According to r2SCAN, Fe substituting for Al in Ag9Al2Sn (P4/mmm) (1 in 4) has a density of electronic states g(E) within roughly 0.4 eV on either side of the Fermi level of 0.350 states/eV per atom, a spin polarization P close to the Fermi level of -19.38 %, a total magnetic moment per cell of 3.386 μ_B and a maximum site-projected spin moment of 3.301 μ_B. At the LDA level, Ti2VSn2S10 (C2/m) shows a density of electronic states g(E) within roughly 0.4 eV on either side of the Fermi level of 0.348 states/eV per atom, a spin polarization P close to the Fermi level of 41.08 % and a maximum site-projected spin moment of 0.930 μ_B. At the PBEsol level, a neutral Zr-on-Sc antisite (6-fold site) in Sc2Zr3Zn2 (R3m) (28-atom cell) shows a density of electronic states g(E) within roughly 0.4 eV on either side of the Fermi level of 0.786 states/eV per atom. At the r2SCAN level, neutral V_B in CaLaPt2Ni6B2 (#191) (36-atom cell) shows a density of electronic states g(E) within roughly 0.4 eV on either side of the Fermi level of 0.599 states/eV per atom.